We ran LDA on a (100)-oriented surface of tetragonal Cu<sub>2</sub>NI in I-4m2, no. 119 (7.1 Å slab) and found that its work function Φ is 5.41 eV.

When the (11-20) surface of CaCu2ZrSn2 in R3m (6.7 Å film) is calculated with PBE, the density of states within about 0.2 eV of the Fermi energy is 0.803 states/eV per atom.